{"formula": "clean W(110)", "case": "reaction [C8H20NSi]* + Hf(NMe2)4 → NMe2* + [C8H20NSi]Hf(NMe2)3* (Hf(NMe2)4 = tetrakis(dimethylamido)hafnium) at a full inhibitor layer of butyl(dimethylamino)dimethylsilane (bound by SiMe2(nBu)(NMe2) → SiC8H20N* + ½ H2; 2.0 per nm²), less one molecule per cell,, 1.48 nm² cell, gas at 10 Pa", "xc": "transition-state theory on rev-vdW-DF2//r2SCAN+rVV10", "remark": "not checked against measurements; an unconfirmed saddle; with estimated vibrations", "log10 of the site-normalized net reaction rate in s⁻¹ at 150 °C, with competing channels neglected": -23.4, "log10 of the site-normalized net reaction rate in s⁻¹ at 250 °C, with competing channels neglected": -20.3, "log10 of the site-normalized net reaction rate in s⁻¹ at 350 °C, with competing channels neglected": -18.2}
{"formula": "interstitial hydrogen in amorphous InGaZnO4 quenched at 3 K/ps", "xc": "HSE06 (relaxed in HSE06)", "remark": "a learned potential made the glass; the activation energy is too high, to judge by measurements", "σ(Em) for long-range migration from the deepest site, over samples, q = +1 [eV]": 0.17}
{"formula": "Cl-passivated Si(110)", "case": "reaction GeH4(g) + Cl* → H* + GeH3Cl(g) (exchange with a surface group; the two bonds swap partners) at a surface Si atom, 1.25 nm² cell", "xc": "ωB97M-V//r2SCAN+rVV10 with a CCSD(T) cluster correction", "remark": "not checked against measurements; includes the strain of a crowded layer", "activation energy from the adsorbed state [eV]": 2.53, "saddle-point energy relative to the separated reactants [eV]": 2.34, "ΔE‡_rev (adsorbed products) [eV]": 2.83, "overall reaction barrier, maximum energy rise from any state to a subsequent state, including product desorption [eV]": 2.53}
{"formula": "breakdown of RuH(PF2)2 already adsorbed on ruthenium (0001) into RuH(PF2)* and PF2*", "xc": "rev-vdW-DF2", "remark": "this method missed its lab check; an earlier saddle may be higher", "ETS − EIS, with the adsorbed reactant as initial state [eV]": 0.47}
{"formula": "gaseous AlF3(PMe3)⁻", "case": "doublet, in loosely held pieces, anion of: trifluoro(trimethylphosphine)aluminium", "xc": "ωB97X-D3(BJ)", "remark": "the ion is at best metastable", "zero-point energy [eV]": 3.295}
{"formula": "hydroxylated (-111) surface of monoclinic HfO2, bearing 2.3 terminal and 2.3 bridging OH groups per square nanometre", "case": "reaction O-H* + (O)2Hf(NEtMe)2* → (O)3Hf(NEtMe)* + HNEtMe (later ligand exchange; following O-H* + Hf(NEtMe)4 → O-Hf(NEtMe)3* + HNEtMe and then O-H* + O-Hf(NEtMe)3* → (O)2Hf(NEtMe)2* + HNEtMe; the grafted Hf is bonded to three O of the surface), 1.31 nm² cell", "xc": "r2SCAN+rVV10", "Bader charge of reacting O (TS) [e]": -1.31, "Bader charge of reacting H (TS) [e]": 0.55, "Bader charge of reacting Hf (TS) [e]": 2.56, "Bader charge of reacting N (TS) [e]": -1.26}
{"formula": "shorted capacitor of monoclinic (P21/c) Hf0.5Zr0.5O2 (001) between Ti-ended TiN(111) electrodes", "case": "8 cation planes thick, ordered alloy, clamped to the polar phase's lattice, twofold axis a along the polar phase's long axis, rock-salt TiN strained to fit the film, abrupt single-domain model", "xc": "LDA on r2SCAN+rVV10 geometries", "remark": "not checked against measurements", "magnitude of the out-of-plane electric field in the film [MV/cm]": 0.1}
{"formula": "tetragonal rutile stannic oxide", "case": "oxygen vacancy (V_O), in its lowest form at each charge", "xc": "HSE06", "remark": "the supercell may bias an open shell's anisotropy; a charge isn't stable at this strain; not checked against measurements", "ΔE_form (-2% biaxial strain, (001) plane, q = +1, EF at VBM) [meV]": -37}